Al–CH3 bond cleavage in adsorbed Al(CH3) to give adsorbed fragments on Mo(321) was studied in rev-vdW-DF2 (remark: this method missed its lab check), where its transition-state energy relative to the adsorbed reactant equals 0.11 eV.
Within rev-vdW-DF2, SiCl2CH2CHCH2* → CH2CHCH2* + SiCl2* on Si-terminated IrSi(011) (lattice parameters b < a < c) (remark: this method missed its lab check) is found to have a transition-state energy relative to the adsorbed reactant of 0.75 eV.
the formation of Ir(1,5-COD)* and cyclo[CCHCHCHCH]* from Ir(cyclo[CCHCHCHCH])(1,5-COD)* on Ir(111) (cod: 1,5-cyclooctadiene) was studied in r2SCAN+rVV10//rev-vdW-DF2 (remark: the same calculation in rev-vdW-DF2 missed its lab check; the saddle has no imaginary mode on a rigid slab), where its transition-state energy relative to the adsorbed reactant equals 0.68 eV.
Within r2SCAN+rVV10//rev-vdW-DF2, Al(CH3CH(CH2)CH3)3Cl* → Al(CH3CH(CH2)CH3)2Cl* + CH3CH(CH2)CH3* on the Al/Sc-terminated Al3Sc(111) surface (remark: the same calculation in rev-vdW-DF2 missed its lab check) is found to have a transition-state energy relative to the adsorbed reactant of 0.74 eV.
Within r2SCAN+rVV10//rev-vdW-DF2, removal of the CH3C(CH)C(CH2)CH3 ligand from adsorbed Ru(CH3C(CH)C(CH2)CH3) on Ru(0001) to form Ru* + CH3C(CH)C(CH2)CH3* (remark: the same calculation in rev-vdW-DF2 missed its lab check) is found to have a transition-state energy relative to the adsorbed reactant of 0.22 eV.
cleavage of a bond to H in SiHOCH(CH2N(CH3)2)(CH3)* forming SiOCH(CH2N(CH3)2)(CH3)* and H* on copper (111) was studied in r2SCAN+rVV10//rev-vdW-DF2 (remark: the same calculation in rev-vdW-DF2 missed its lab check; a lower path, on which other bonds change too, may exist), where its transition-state energy relative to the adsorbed reactant equals 0.47 eV.
Within r2SCAN+rVV10//rev-vdW-DF2, the reaction cyclo[CCHCH2CHCHCHCHCH]* → CHCHCHCHCHCH2CHC* on Al-terminated θ-CuAl2(001) (remark: the same calculation in rev-vdW-DF2 missed its lab check) is found to have a transition-state energy relative to the adsorbed reactant of 1.23 eV.
Within r2SCAN+rVV10//rev-vdW-DF2, the reaction SiCl2OCH(CH2N(CH3)2)(CH3)* → SiClOCH(CH2N(CH3)2)(CH3)* + Cl* on Ni/Si-terminated NiSi(010) (axes b < a < c) (remark: the same calculation in rev-vdW-DF2 missed its lab check; the surface itself rearranges) is found to have a transition-state energy relative to the adsorbed reactant of 0.67 eV.
the cleavage of adsorbed SiBr3CH3 into adsorbed SiBr2CH3 and one Br adatom on the Si-terminated (021) face of TiSi2 in the C49 structure (lattice constants ordered a < c < b) was studied in optB88-vdW//rev-vdW-DF2 (remark: the same calculation in rev-vdW-DF2 missed its lab check), where its transition-state energy relative to the adsorbed reactant equals 0.52 eV and its E_TS relative to the gas-phase reactant equals -0.05 eV.
Within RPBE//rev-vdW-DF2, the surface step SiCl3I(ads) → SiCl2I(ads) + Cl(ads) on CsCl-structured RuSi(110) with mixed Ru/Si termination (remark: only an estimate, as no saddle converged; the reactant is unbound in this method, so this means little) is found to have a transition-state energy relative to the adsorbed reactant of 0.58 eV.
Within rev-vdW-DF2, the Ni(PF3)_ads → Ni_ads + PF3_ads step on the Al/Ni-terminated NiAl(110) surface (remark: this method missed its lab check; an earlier saddle may be higher; the saddle is mainly another motion than the bond's breaking) is found to have a transition-state energy relative to the adsorbed reactant of 0.79 eV.
Within r2SCAN+rVV10//rev-vdW-DF2, Ta(CH3O)2(NH)* → Ta(CH3OH)(CH3O)N* on the N-terminated ε-TaN(10-11) surface (remark: the same calculation in rev-vdW-DF2 missed its lab check) is found to have a transition-state energy relative to the adsorbed reactant of 1.97 eV.
Within RPBE//rev-vdW-DF2, decomposition of adsorbed Al(C2H5)F to adsorbed AlF and adsorbed C2H5 on Al/Ir-terminated IrAl(110) is found to have a transition-state energy relative to the adsorbed reactant of 0.97 eV.
the reaction CH2CNCH2* → CH2CNCH* + H* on Al-terminated RuAl(100) was studied in r2SCAN+rVV10//rev-vdW-DF2 (remark: the same calculation in rev-vdW-DF2 missed its lab check; the barrier may be too low, as DFT didn't follow the whole path), where its transition-state energy relative to the adsorbed reactant equals 1.80 eV.
the dissociation step *CCC → *C2 + *C on the Si-terminated (111) facet of CoSi2 was studied in rev-vdW-DF2 (remark: this method missed its lab check; the surface itself rearranges), where its transition-state energy relative to the adsorbed reactant equals 0.87 eV.
Within rev-vdW-DF2, the reaction SiH3Cl* → SiH2Cl* + H* on Si-terminated tetragonal MoSi2(112) precovered with 16.9 Si per nm² (1.24 nm² cell) (remark: this method missed its lab check on clean surfaces' barriers; the surface itself rearranges; the layer rearranges into a lower form than its reference; the layer has a lower arrangement that the search missed; counts from the reactant's rearranged layer) is found to have a transition-state energy relative to the adsorbed reactant of 0.35 eV and an E_a of the reverse step, with the products adsorbed apart as the reference of 1.64 eV.
N(CH3)2_ad → CH3NCH2_ad + H_ad on RhSi(011) (MnP-type, Si-terminated, axes b < a < c) was studied in RPBE//rev-vdW-DF2, where its transition-state energy relative to the adsorbed reactant equals 0.95 eV.
SiH3SiH2SiH2* dissociation into SiH3SiH2* + SiH2* on the silicon-terminated (210) surface of TiSi (b < c < a setting) was studied in optB88-vdW//rev-vdW-DF2 (remark: the same calculation in rev-vdW-DF2 missed its lab check; an adsorbate has partly split), where its transition-state energy relative to the adsorbed reactant equals 0.73 eV.
the dissociation of adsorbed CH3CHC into adsorbed CH2CHC and H on Rh(111) was studied in RPBE//rev-vdW-DF2, where its transition-state energy relative to the adsorbed reactant equals 0.91 eV.
the reaction SiHN(CH3)2* → N(CH3)2* + SiH* on Si-terminated ZrSi2(021) (axes c < a < b) was studied in RPBE//rev-vdW-DF2, where its transition-state energy relative to the adsorbed reactant equals 0.63 eV.
Mo(HCl)NCl4* dissociation to MoNCl4* + HCl* on β-Mo2N(001) (Mo/N termination) was studied in optB88-vdW//rev-vdW-DF2 (remark: the same calculation in rev-vdW-DF2 missed its lab check; only an estimate, as no saddle converged), where its transition-state energy relative to the adsorbed reactant equals 0.25 eV.
the dissociation step CHC(ad) → CH(ad) + C(ad) on δ-Ni2Si(100) with nickel termination (unit cell with b < a < c) was studied in r2SCAN+rVV10//rev-vdW-DF2 (remark: the same calculation in rev-vdW-DF2 missed its lab check), where its transition-state energy relative to the adsorbed reactant equals 1.79 eV.
the reaction CH3CH* → CH3C* + H* on Si-terminated NbSi2(10-12) was studied in r2SCAN+rVV10//rev-vdW-DF2 (remark: the same calculation in rev-vdW-DF2 missed its lab check), where its transition-state energy relative to the adsorbed reactant equals 0.57 eV.